{"compound": "amorphous InGaZnO4 cooled from the melt at 270 K/ps", "system": "O atom (bonded to 1 In, 2 Ga and 1 Zn at 1.86 to 2.20 Å), defect-free, melt-quenched sample 7", "method": "DFT-r2SCAN", "remark": "such values missed their lab check; a learned potential made the glass; the sign means little, as η is near 1", "C_Q(¹⁷O) [MHz]": 1.67, "η (EFG)": 0.99}